Simulation summary

formula; symmetry; system; theory; remark; defect pairing energy (negative when pairing is favourable) [eV]
Fe5AgGe2; No. 224; pair in the far arrangement; DFT-PBEsol; doubtful; 0.517
Sr2TaNb4CO8; No. 74; two dopants in close proximity; r²SCAN+SOC; doubtful: it includes the strain energy of another functional's geometry; 1.500